DFT results

formula & symmetry & system & theory & remark & surface energy [J/m^2] & measured \\
\hline
monoclinic Ag$_{4}$CGeS$_{6}$ & Cm & (010) facet, 11.8 Å slab & SevenNet-0 (machine-learned potential) & - & 0.0 & - \\
3R-copper indium oxide & - & (11$\bar{2}$0) facet, 8.3 Å slab & DFT (PBEsol) & - & 1.0 & - \\
Mg2Sc & P63/mmc & (10-10) surface, 8.3 Å film & DFT (r2SCAN) & - & 0.9 & - \\
ZrO2 & Pca21 & (100) surface, 7.9 Å film & SevenNet-l3i5 (machine-learned potential) & - & 1.0 & ZrO2 (amorphous): mean surface energy = 0.7 J/m² (surface enthalpy, derived from calorimetric data) \\
rock-salt cadmium oxide & - & (001) facet, 7.0 Å slab & WC & doubtful: it includes the strain energy of another functional's geometry & 0.6 & CdO (Fm-3m): mean surface energy = 0.5 J/m² (rough surface enthalpy from heat of dissolution of powder, heat of solution calorimetry) \\
hexagonal N$_{2}$TaW & P$\bar{6}$m2 & (11$\bar{2}$0) facet, 7.3 Å slab & DFT (r2SCAN) & doubtful: it includes the strain energy of another functional's geometry & 2.4 & - \\
α-quartz silica & P3$_{1}$21 & (0001) facet, 5.5 Å slab & SevenNet-0 (machine-learned potential) & - & 2.2 & SiO2 (quartz, P3121): mean surface energy = 0.78 J/m² (powder) \\
tetragonal FeMnNiPt & P4mm & (110) facet, 11.4 Å slab & rev-vdW-DF2 & doubtful: it includes the strain energy of another functional's geometry & 2.2 & - \\
Li2ClBr & P4/mmm & (110) surface, 5.3 Å film & DFT (PBEsol) & doubtful: it includes the strain energy of another functional's geometry & 0.2 & - \\
θ-Al2O3 & C2/m & (001) surface, 16.5 Å film & PET-OMAD-S (machine-learned potential) & - & 1.7 & Al2O3 (phase not stated): mean surface energy = 0.905 J/m² (polycrystal) \\
rhombohedral ordered Ga$_{0.6}$Al$_{0.4}$As & R3m & (11$\bar{2}$0) facet, 6.1 Å slab & PBE+D3(BJ) & doubtful: it includes the strain energy of another functional's geometry & 0.9 & - \\
4H-silver & P6$_{3}$/mmc & (0001) facet, 11.7 Å slab & DFT-LDA & doubtful: it includes the strain energy of another functional's geometry & 1.2 & Ag (Fm-3m): mean surface energy = 1.14 J/m² (crystal-vapour) \\